DFT results

Calculations on half-Heusler LuNiSb (#216) (ε_biax = +2.4% in the (111) plane) with DFT-LDA yield an energy relative to the unstrained cell of 13.56 meV/atom and a mean in-plane stress, positive in tension of 4.986 GPa.